DFT results

* clean β-Ga<sub>2</sub>O<sub>3</sub>(010), reaction Ga(OCH3)3* + 3 H* (on O) → Ga vacancy holding 3 H + Ga(OCH3)3(g) at a top Ga atom (originally bonded to 3 O), A = 1.37 nm² per surface cell: r2SCAN+rVV10 (remark: not checked against measurements; the surface is metastable, as it has a lower form) etch product desorption energy 5.14 eV
* hexacoordinate site on the (100) face of ScF<sub>3</sub>, reaction ScCl* + 2 F* → Sc vacancy + ScF2Cl(g) at a top Sc atom (originally bonded to 6 F), A = 1.62 nm² per surface cell: ωB97M-V//r2SCAN+rVV10 (remark: not checked against measurements; includes a rearrangement of the surface; the vacancy's form may be peculiar to r2SCAN+rVV10) etch product desorption energy 4.71 eV
* GaF<sub>3</sub>(01-12) slab at its fivefold-coordinated site, reaction GaI3* → Ga vacancy + GaI3(g) at a top Ga atom (originally bonded to 5 F), A = 2.01 nm² per surface cell: r2SCAN+rVV10 (remark: not checked against measurements; a state may be metastable) etch product desorption energy 2.42 eV
* α-PdCl<sub>2</sub> (110), reaction Pd* + 2 Cl* → Pd vacancy + PdCl2(g) at a top Pd atom (originally bonded to 4 Cl), A = 1.55 nm² per surface cell: rev-vdW-DF2//r2SCAN+rVV10 (remark: not checked against measurements; another spin state is close in energy) etch product desorption energy 4.62 eV
* InF<sub>3</sub> (01-12) surface, reaction In(Me2amd)* + 2 F* → In vacancy + InF2(Me2amd)(g) (Me2amd = N,N'-dimethylacetamidinate) at a top In atom (originally bonded to 6 F), A = 1.17 nm² per surface cell: rev-vdW-DF2//r2SCAN+rVV10 (remark: not checked against measurements) etch product desorption energy 4.33 eV
* Ru(0001) with an adatom, reaction Ru(CO)* → Ru(CO)(g) at the added Ru atom (originally bonded to 3 Ru), 1.57 nm² cell: RPBE//r2SCAN+rVV10 (remark: not checked against measurements; its electronic state is in doubt) etch product desorption energy 3.27 eV
* MnCl<sub>2</sub> (10-14) surface, reaction Mn(CO)2* + 2 Cl* → Mn vacancy + MnCl2(CO)2(g) at a top Mn atom (originally bonded to 5 Cl), A = 1.58 nm² per surface cell: ωB97M-V//r2SCAN+rVV10 (remark: not checked against measurements; a state may be metastable; another spin state is close in energy) etch product desorption energy 2.47 eV
* fluorinated α-Al<sub>2</sub>O<sub>3</sub>(0001) with 15.3 F/nm², reaction Al(HCOO)* + 2 F* → Al vacancy + AlF2(HCOO)(g) at a top Al atom (originally bonded to 3 O and 3 F), A = 1.37 nm² per surface cell: ωB97M-V//r2SCAN+rVV10 (remark: not checked against measurements) etch product desorption energy 3.79 eV
* NiCl<sub>2</sub>(10-14) with a single NiCl<sub>2</sub> unit added, reaction Ni(hfac)* + Cl* → NiCl(hfac)(g) at the added Ni atom (originally bonded to 4 Cl), A = 1.44 nm² per surface cell: RPBE//r2SCAN+rVV10 (remark: not checked against measurements) etch product desorption energy -0.14 eV
* chlorinated m-HfO<sub>2</sub>(-111) with 9.2 Cl/nm², reaction Hf(HCOO)4* → Hf vacancy + Hf(HCOO)4(g) at a top Hf atom (originally bonded to 4 O and 3 Cl), A = 1.31 nm² per surface cell: ωB97M-V//r2SCAN+rVV10 (remark: not checked against measurements; includes the strain of a crowded layer; may include a rearrangement of the surface) etch product desorption energy 4.46 eV
* HfF<sub>4</sub> (100) surface, reaction Hf(OCH3)* + 3 F* → Hf vacancy + HfF3(OCH3)(g) at a top Hf atom (originally bonded to 6 F), A = 1.52 nm² per surface cell: HSE06-D3(BJ)//r2SCAN+rVV10 (remark: not checked against measurements) etch product desorption energy 3.64 eV
* ZnF<sub>2</sub> (110) surface, reaction Zn(CH3)2* → Zn vacancy + Zn(CH3)2(g) at a top Zn atom (originally bonded to 5 F), A = 1.65 nm² per surface cell: r2SCAN+rVV10 (remark: not checked against measurements; a state may be metastable) etch product desorption energy 0.68 eV
* FeCl<sub>2</sub> (10-14) surface, reaction Fe(PMe3)2* + 2 Cl* → Fe vacancy + FeCl2(PMe3)2(g) at a top Fe atom (originally bonded to 5 Cl), A = 1.50 nm² per surface cell: rev-vdW-DF2//r2SCAN+rVV10 (remark: not checked against measurements; includes a rearrangement of the surface; its electronic state is in doubt; the vacancy's form may be peculiar to r2SCAN+rVV10) etch product desorption energy 0.79 eV
* exposed (100) plane of delta-phase ZnCl<sub>2</sub>, reaction Zn(Me2amd)* + Cl* → Zn vacancy + ZnCl(Me2amd)(g) (Me2amd = N,N'-dimethylacetamidinate) at a top Zn atom (originally bonded to 4 Cl), A = 1.82 nm² per surface cell: r2SCAN+rVV10 (remark: not checked against measurements) etch product desorption energy 2.78 eV
* a-AlF<sub>3</sub>, reaction Al(NMe2)3* → Al vacancy + Al(NMe2)3(g) at a top Al atom (originally bonded to 5 F), A = 1.39 nm² per surface cell: HSE06-D3(BJ)//r2SCAN+rVV10 (remark: not checked against measurements; one site of one small amorphous model) etch product desorption energy 4.00 eV
* HfF4(100) with one added HfF4 unit, reaction HfCl2* + 2 F* → HfF2Cl2(g) at the added Hf atom (originally bonded to 6 F), 1.52 nm² cell: RPBE//r2SCAN+rVV10 (remark: not checked against measurements) etch product desorption energy -0.90 eV
* bare MgO(100), reaction Mg(OCH3)2* + 2 H* (on O) → Mg vacancy holding 2 H + Mg(OCH3)2(g) at a top Mg atom (originally bonded to 5 O), 1.41 nm² cell: ωB97M-V//r2SCAN+rVV10 (remark: not checked against measurements; a state may be metastable) etch product desorption energy 3.79 eV
* fluorinated m-ZrO<sub>2</sub>(-111) with 18.0 F/nm², reaction Zr(OCH3)2* + 2 F* → Zr vacancy + ZrF2(OCH3)2(g) at a top Zr atom (originally bonded to already come out onto the surface, 6.4 Å from its site, and has 6 F), 1.33 nm² supercell with the surface rebuilt: rev-vdW-DF2//r2SCAN+rVV10 (remark: not checked against measurements; includes a rearrangement of the surface; the surface has many rebuilt forms, and lower ones may exist; the surface is metastable, as it has a lower form) etch product desorption energy 2.34 eV
* (111)-oriented bixbyite In<sub>2</sub>O<sub>3</sub> with a clean surface, reaction In(OCH3)3* + 3 H* (on O) → In vacancy holding 3 H + In(OCH3)3(g) at a top In atom (originally bonded to 5 O), A = 1.78 nm² per surface cell: rev-vdW-DF2//r2SCAN+rVV10 (remark: not checked against measurements; a state may be metastable) etch product desorption energy 4.19 eV
* SnF<sub>4</sub> (001) surface, reaction Sn(NMe2)* + 3 F* → Sn vacancy + SnF3(NMe2)(g) at a top Sn atom (originally bonded to 6 F), A = 1.65 nm² per surface cell: RPBE//r2SCAN+rVV10 (remark: not checked against measurements) etch product desorption energy 1.42 eV
* Cu(111) + adatom, reaction Cu(CH3COO)2* → Cu(CH3COO)2(g) at the added Cu atom (originally bonded to 3 Cu), A = 1.37 nm² per surface cell: rev-vdW-DF2//r2SCAN+rVV10 (remark: not checked against measurements) etch product desorption energy 2.23 eV
* pristine CaO(100) surface, reaction Ca(acac)2* + 2 H* (on O) → Ca vacancy holding 2 H + Ca(acac)2(g) at a top Ca atom (originally bonded to 5 O), A = 1.37 nm² per surface cell: ωB97M-V//r2SCAN+rVV10 (remark: not checked against measurements) etch product desorption energy 3.97 eV
* fluorinated monoclinic ZrO2(-111), with 18.0 F per nm², reaction Zr(NMe2)* + 3 F* → Zr vacancy + ZrF3(NMe2)(g) at a top Zr atom (originally bonded to already come out onto the surface, 6.4 Å from its site, and has 6 F), in a rebuilt form of the surface, 1.33 nm² cell: RPBE//r2SCAN+rVV10 (remark: not checked against measurements; includes a rearrangement of the surface; the surface has many rebuilt forms, and lower ones may exist; the surface is metastable, as it has a lower form) etch product desorption energy 0.38 eV
* fluorinated (110) surface of rutile SnO<sub>2</sub> bearing 9.3 F atoms per nm², reaction SnCl3* + F* → Sn vacancy + SnFCl3(g) at a top Sn atom (originally bonded to 5 O and 1 F), A = 1.29 nm² per surface cell: r2SCAN+rVV10 (remark: not checked against measurements; a state may be metastable; sensitive to the slab's thickness) etch product desorption energy 2.58 eV